{"compound": "GaGeSb", "space_group": "P-3m1, trigonal", "method": "PET-OMAD-S (machine-learned potential)", "bulk modulus [GPa]": 49}
{"compound": "SrBa3Li4P4", "space_group": "C2/m, monoclinic", "method": "GGA-PBEsol", "bulk modulus [GPa]": 44}
{"compound": "Co8RhPt", "space_group": "P4/m", "method": "PET-OMat-S (machine-learned potential)", "bulk modulus [GPa]": 145}
{"compound": "SrPbMg2O2S2", "space_group": "P3m1", "method": "rVV10", "bulk modulus [GPa]": 64}
{"compound": "V4As2CN", "space_group": "P-3m1, trigonal", "method": "PET-OMAD-S (machine-learned potential)", "bulk modulus [GPa]": 203}
{"compound": "AsSCl", "space_group": "P3m1, trigonal", "method": "HSE06+D3(BJ)", "bulk modulus [GPa]": 34}
{"compound": "PtSnZrS6", "space_group": "P3m1, trigonal", "method": "PET-OMAD-S+D3(BJ) (machine-learned potential)", "remark": "doubtful: it relaxed to a cell whose proportions differ from the given one's by over 8%", "bulk modulus [GPa]": 56}
{"compound": "RbSnInCl6", "space_group": "P312", "method": "GGA-PBEsol", "bulk modulus [GPa]": 13}
{"compound": "BiCd2MgClI2", "space_group": "Pm, monoclinic", "method": "GGA-PBEsol", "bulk modulus [GPa]": 15}
{"compound": "RbKAu2Se2", "space_group": "P-3m1", "method": "optPBE-vdW", "bulk modulus [GPa]": 33}
{"compound": "Cd6S2TeSe3", "space_group": "Cm, monoclinic", "method": "Stillinger-Weber (force field)", "bulk modulus [GPa]": 54}
{"compound": "CuAg2Co", "space_group": "P4/mmm, tetragonal", "method": "EAM (force field)", "bulk modulus [GPa]": 135}
{"compound": "ZnCdMg2O4", "space_group": "P-4m2, tetragonal", "method": "GGA-PBEsol", "bulk modulus [GPa]": 122}
{"compound": "AlGa3SbN3", "space_group": "Pm, monoclinic", "method": "GGA-PBEsol", "bulk modulus [GPa]": 65}
{"compound": "Ga3CuP2Se2", "space_group": "P-4m2, tetragonal", "method": "GGA-PBEsol", "bulk modulus [GPa]": 78}
{"compound": "stannite ZnAg2SiS4", "method": "GGA-PBEsol", "bulk modulus [GPa]": 73}
{"compound": "Cu3Fe2", "space_group": "I4/mmm, tetragonal", "method": "EAM (force field)", "bulk modulus [GPa]": 129}
{"compound": "SnNi6Ta", "space_group": "P4/mmm, tetragonal", "method": "GGA-PBEsol", "bulk modulus [GPa]": 212}
{"compound": "InAl2P2Bi", "space_group": "Cm, monoclinic", "method": "GGA-PBEsol", "bulk modulus [GPa]": 63}
{"compound": "LuBaB2O6", "space_group": "R-3, rhombohedral", "method": "r²SCAN", "bulk modulus [GPa]": 79}
{"compound": "Cu3Ru", "space_group": "Cmmm, orthorhombic", "method": "GGA-PBEsol", "bulk modulus [GPa]": 206}
{"compound": "Zr2RhZn", "space_group": "Fm-3m", "method": "HSE", "bulk modulus [GPa]": 142}
{"compound": "NbNiCuAl", "space_group": "P-6m2", "method": "GGA-PBEsol", "bulk modulus [GPa]": 181}
{"compound": "CdCu2GeSe3S", "space_group": "P1, triclinic", "method": "PET-OMat-S (machine-learned potential)", "bulk modulus [GPa]": 58}
{"compound": "Ba3SrZn2P2Sb2", "space_group": "Pm", "method": "PET-OMat-S (machine-learned potential)", "bulk modulus [GPa]": 28}
{"compound": "Zn3MgSe2Te2", "space_group": "P3m1, trigonal", "method": "GGA-PBEsol", "bulk modulus [GPa]": 51}
{"compound": "LiCaP", "space_group": "P-62m", "method": "PET-MAD-S 1.6+D3(BJ) (machine-learned potential)", "bulk modulus [GPa]": 52}
{"compound": "InAgCuCa", "space_group": "F-43m, cubic", "method": "PET-OMAD-S (machine-learned potential)", "bulk modulus [GPa]": 65}
{"compound": "Ba3S2Se", "space_group": "P-3m1, trigonal", "method": "LDA", "bulk modulus [GPa]": 49}
{"compound": "Ag2Na2Br3I", "space_group": "P4/mmm, tetragonal", "method": "GGA-PBEsol", "bulk modulus [GPa]": 33}
{"compound": "Cu6IrRh", "space_group": "P4/mmm, tetragonal", "method": "PET-OMat-S (machine-learned potential)", "bulk modulus [GPa]": 172}
{"compound": "ZnN6", "space_group": "C2, monoclinic", "method": "PET-OMat-S (machine-learned potential)", "bulk modulus [GPa]": 15}